Simulation summary

Formula  Symmetry  Case  Theory  Remark  Result
a single Na adatom on bare MgO(100)  -  -  transition-state theory on HSE06//r2SCAN+rVV10 with r2SCAN+rVV10's prefactor  the same calculation in r2SCAN+rVV10 missed its lab check on barriers  hopping rate per path in the easiest direction at 25 °C 4.8e+10 s⁻¹; hopping rate per path in the easiest direction at 100 °C 1.2e+11 s⁻¹
the reaction HCHO* → CH2* + O* on Rh(111) precovered with 3.0 PF3 per nm²  -  1.01 nm² cell  RPBE//rev-vdW-DF2  -  activation energy from the adsorbed reactant 1.13 eV; reverse activation energy relative to the separately adsorbed products 1.25 eV; ΔETS relative to the clean surface (gas-phase reference for both) 0.07 eV
the reaction O3* → O2* + O* on Ir(211) precovered with 1.8 CH2CHCH2 per nm²  -  1.09 nm² cell  harmonic transition-state theory on optB88-vdW//rev-vdW-DF2  the same calculation in rev-vdW-DF2 missed its lab check on clean surfaces' barriers; no saddle, as the path falls straight to the products  log10 of the reverse rate coefficient in s⁻¹ per surface site at 300 °C, for unit coverages of the reacting species -11.4; log10 of the unblocked reaction probability per gas-surface encounter at 300 °C (no blocking by the layer) 0.0
Ti-terminated C49 TiSi2(010) / 7 atomic planes of Ta-terminated rock-salt TaN(111) / Ti-terminated C49 TiSi2(010) junction  -  layers given from bottom to top, coincidence supercell of 8:12:8 surface cells, strain ≤ 2.9%, close-packed directions rotated by 11° then 11° from one crystal to the next  PBEsol  the same calculation in r2SCAN missed its lab check; an idealized interface  work of adhesion between the TaN and the upper TiSi2 4.34 J/m²
InMe3 adsorbed on fluorinated monoclinic ZrO2(001), with 7.5 bridging F per nm²  -  adsorbed without dissociation, 0.93/nm²  HSE06-D3//r2SCAN+rVV10  not checked against measurements  adsorption energy E_ads (negative = exothermic) -1.17 eV
zinc-blende SiGe  -  vacancy-O pair (v_Si–O_i), ordered-alloy cell, N↑ − N↓ equivalent to 0 μB with defect charge 0 and 1 μB with defect charge -1  r2SCAN  the same atoms are lower as another defect; such values missed their lab check  emission FWHM at 0 K for electron capture in charge state 0 0.09 eV; emission FWHM at 0 K for hole capture in charge state -1 0.07 eV
Al(N(CH3)2)2(acac) adsorbed on Al-terminated NiAl(100)  -  acac: acetylacetonate  detailed balance with unit sticking on rev-vdW-DF2  this method missed its lab check on binding energies  log10 k_des(200 °C) in s⁻¹ -21.7; log10 k_des(300 °C) in s⁻¹ -14.1; log10 k_des(400 °C) in s⁻¹ -8.8
β-silicon nitride  P63/m  P-O pair (P_Si–O_i), μ_tot(q = +1) = 0 μB, μ_tot(q = 0) = 1 μB, q = +1 in a metastable atomic configuration  HISS  it has rearranged away from the named sites; a lower electronic state was found; the pair isn't bound at some charges; such values missed their lab check  vertical emission energy for radiative capture of an electron by the defect in charge state +1 1.33 eV; optical ionization energy (vertical) for hole detrapping from charge +1 5.30 eV